First-principles data

When Lu2S2Te (space group Immm) is calculated with TASK, the hole eff. mass (directional harmonic avg.) is 0.369 m0.

We ran DFT-HSE06 on OSiSr3 (space group Imma, No. 74) and found that its hole eff. mass (directional harmonic avg.) is 0.142 m0.

When AuCa2P (space group R3m, No. 160) is calculated with TASK, the hole eff. mass (directional harmonic avg.) is 1.169 m0.

We ran DFT-r2SCAN on SrCa2Mg6N6 (space group P-31m) and found that its hole eff. mass (directional harmonic avg.) is 0.572 m0, its maximum zone-centre phonon frequency ω_max of the modelled cell is 551.8 cm^-1 and its mixing energy relative to SrMg2N2 and CaMg2N2 in the P-3m1 structure is 9.283 meV per atom.

We ran optB86b-vdW on InAl4PSb4 (space group I-4) and found that its hole eff. mass (directional harmonic avg.) is 0.193 m0.

We ran PBEsol+D3 on Cu2CaGeS4 (space group I-42m) and found that its hole eff. mass (directional harmonic avg.) is 0.846 m0.

When Ba2O9SrY4 (space group R3, No. 146) is calculated with DFT-r2SCAN (remark: doubtful), the hole eff. mass (directional harmonic avg.) is 2.464 m0.

We ran MS0 on ScInCO (space group P63mc) and found that its hole eff. mass (directional harmonic avg.) is 0.662 m0.

We ran DFT (LDA) on BiIrTi (space group F-43m, No. 216) and found that its hole eff. mass (directional harmonic avg.) is 0.386 m0, its modulus of rigidity (Hill average) is 49.72 GPa, its E_VRH is 135.2 GPa, its C11 is 230.5 GPa and its C12 is 126.2 GPa.

We ran TASK on Mg2Zn3S4Se (space group R3m) and found that its hole eff. mass (directional harmonic avg.) is 0.500 m0.

When As4HgSc4Se (space group R3m, No. 160) is calculated with DFT-PBEsol (remark: doubtful), the hole eff. mass (directional harmonic avg.) is 2.225 m0.

When Cd2HgS6Zn3 (space group P3m1, No. 156) is calculated with OFR2, the hole eff. mass (directional harmonic avg.) is 0.426 m0.

We ran r2SCAN+D3(BJ)-ATM on RbNaAuBi (space group Ama2) (remark: doubtful) and found that its hole eff. mass (directional harmonic avg.) is 0.508 m0.

We ran DFT (LDA) on BaCa4Te5 (space group C2/m, No. 12) and found that its hole eff. mass (directional harmonic avg.) is 0.311 m0.

We ran SG4 on CaO3SSr3 (space group Pm-3m, No. 221) and found that its hole eff. mass (directional harmonic avg.) is 0.706 m0, its modulus of rigidity (Hill average) is 49.98 GPa, its E_VRH is 122.5 GPa, its C11 is 157.2 GPa, its C12 is 32.86 GPa and its C44 is 43.18 GPa.

We ran PBEsol+D3(BJ) on AlGa5P4Sb2 (space group Pmm2, No. 25) and found that its hole eff. mass (directional harmonic avg.) is 0.237 m0.

We ran DFT-PBEsol on CuMgP (space group F-43m, No. 216) and found that its hole eff. mass (directional harmonic avg.) is 0.219 m0, its modulus of rigidity (Hill average) is 40.98 GPa, its E_VRH is 106.5 GPa, its C11 is 142.9 GPa and its C12 is 61.26 GPa.

When CsRb2TaTe4 (space group I-42m) is calculated with r2SCAN+D3(BJ), the hole eff. mass (directional harmonic avg.) is 0.849 m0.

We ran MGGAC on Al4As3InP2 (space group R3m, No. 160) and found that its hole eff. mass (directional harmonic avg.) is 0.368 m0.

When Cl6Pb2Sn (space group R-3m, No. 166) is calculated with rVV10, the hole eff. mass (directional harmonic avg.) is 1.958 m0, the modulus of rigidity (Hill average) is 8.18 GPa, the E_VRH is 21.70 GPa, the C11 is 41.72 GPa and the C12 is 18.67 GPa.

When Zn3InGaS6 (space group R3m) is calculated with DFT (LDA), the hole eff. mass (directional harmonic avg.) is 0.361 m0.

When Ac4N2O2Se (space group C2/m, No. 12) is calculated with TM, the hole eff. mass (directional harmonic avg.) is 0.775 m0.

We ran r2SCAN+SOC on AlInNa2SSe3 (space group P1, No. 1) and found that its hole eff. mass (directional harmonic avg.) is 0.668 m0 and its mixing energy relative to Na2InAlSe4 and Na2InAlS4 in the I-4 structure is 1.074 meV per atom.

When Rb2Pd3Se4 (space group Fmmm) is calculated with rMS-RPBEl (remark: doubtful), the hole eff. mass (directional harmonic avg.) is 1.625 m0.